{"formula": "a free-standing (11-20) film of 16 cation layers cut from wurtzite (P63mc) GaN", "case": "bare", "xc": "r2SCAN+rVV10", "remark": "not checked against measurements", "effective coordination number in cation layer 7 from the surface, averaged over both faces": 4.0, "effective coordination number in cation layer 8 from the surface, averaged over both faces": 4.0}
{"formula": "free-standing (110) slab of monoclinic (P21/c) Hf0.5Zr0.5O2 with 8 cation layers", "case": "Hf and Zr in alternate planes, bare", "xc": "r2SCAN+rVV10", "remark": "not checked against measurements", "effective coordination number in cation layer 7, counted from the surface with the higher vacuum level": 6.5, "effective coordination number in cation layer 8, counted from the surface with the higher vacuum level": 5.3}
{"formula": "a free-standing (001) film of 12 cation layers cut from polar orthorhombic (Pca21) HfO2", "case": "polar axis c, with 1 × (F⁻ added on the positive face and O replaced by F on the negative face) per 26 Å² cell", "xc": "r2SCAN+rVV10", "remark": "not checked against measurements", "effective coordination number in cation layer 7, counted from the positively polarized surface": 6.8, "effective coordination number in cation layer 8, counted from the positively polarized surface": 6.8, "effective coordination number in cation layer 9, counted from the positively polarized surface": 6.8, "effective coordination number in cation layer 10, counted from the positively polarized surface": 6.8, "effective coordination number in cation layer 11, counted from the positively polarized surface": 6.7, "effective coordination number in cation layer 12, counted from the positively polarized surface": 5.8}
{"formula": "freestanding (011)-oriented ZrO2 thin film 8 cation layers thick, cut from the ferroelectric orthorhombic Pca2_1 phase", "case": "polar axis c, with 1 × (O added as a peroxide) on each face per 38 Å² cell, faces named by its polarization as cut", "xc": "r2SCAN+rVV10", "remark": "not checked against measurements; the film left that phase as it relaxed, and what it became depends on the search", "effective coordination number in cation layer 7, counted from the positively polarized surface": 6.9, "effective coordination number in cation layer 8, counted from the positively polarized surface": 5.8}